First-principles data

compound & space group & case & functional & mean O–W distance (defect O to 3 W neighbours) [angstrom] \\
\hline
2H-WSe$_{2}$ & P6$_{3}$/mmc & Se monovacancy adjacent to O at the Se position (V$_{Se}$–O$_{Se}$), 2H, exp. lattice, Q = -1, Cs symmetry, only slightly lower than C3v & DFT (PBEsol) & 2.048 \\